Simulation summary

Formula & Case & Theory & Remark & Energy of the crystal that it was cut from relative to the bulk monoclinic (P21/c) phase [meV per cation] \\
\hline
a free-standing (112) film of 8 cation layers cut from tetragonal (P42/nmc) HfO2 & indexed on a 3.6 × 3.6 × 5.2 Å cell, with 3 HCl taken up on each face per 36 Å² cell & one-shot HSE06 on r2SCAN+rVV10 orbitals and geometries & not checked against measurements & 155.5 \\
a free-standing (001) film of 6 cation layers cut from polar orthorhombic (Pca21) Hf0.5Zr0.5O2 & polar axis c, Hf and Zr in alternate planes, 1×2 cell, with 3 × (F⁻ added on the positive face and O replaced by F on the negative face) per 53 Å² cell & PBEsol on r2SCAN+rVV10 geometries & not checked against measurements & 55.8 \\
freestanding (111)-oriented ZrO$_{2}$ thin film 2 cation layers thick, cut from the ferroelectric orthorhombic Pca2_1 phase & polar axis c, with 4 × (O replaced by 2 F) on each face per 46 Å² cell, faces named by its polarization as cut & r2SCAN on r2SCAN+rVV10 geometries & not checked against measurements & 50.0 \\